* Ge3Si5Sn2 (R3m, No. 160), ε_biax = +1.5% in the (0001) plane: PBE lattice constant a 4.152 angstrom, c-axis length 49.94 angstrom, density ρ 3.981 g/cc, average nearest-neighbor distance ⟨d_NN⟩ 2.462 angstrom, min. Sn–1NN distance 2.573 angstrom, longest Sn bond length in the first coordination shell 2.684 angstrom
* Ba3ZrSn2O9 (P-3m1): rigid-ion Morse (force field) lowest optical-branch frequency at the BZ center (negative for an imaginary mode) 105.9 cm⁻¹
* B1 CHf, under uniaxial strain of +1.5% in the [001] direction: r2SCAN (remark: without LO-TO splitting) highest-frequency Γ mode without LO–TO splitting 428 cm⁻¹
* Sb2SnTe4, freestanding sheet, +1.6% in-plane biaxial strain: LDA calculated VBM–CBM gap 0.49 eV
* InP, under uniaxial strain of -1% in the [111] direction: PBE+D3(BJ) effective mass of electrons 0.05 m₀; vs lab value: unstrained InP (F-43m): electron mass 0.077 m_e (at Γ)
* CeCsO2 (P4/mmm, No. 123), under uniaxial strain of +1% in the [001] direction: PET-OMat-S (machine-learned potential) V/N 23.8 Å^3/atom
* Hf5Nb3C8 (P4mm): PBEsol V/N 11.8 Å^3/atom
* Ge2Sc2Te5 (P-3m1, No. 164): rev-vdW-DF2 heat of formation -0.69 eV per atom